Computed values

hybrid DFT (HSE06) run on Cd2SiO4 (I4/mmm), on the lattice of Sr2SiO4 finished: computed band gap = 1.59 eV
DFT (PBEsol) run on TiWGe2Si2 (F222) finished: average volume per atom = 14.4 Å^3/atom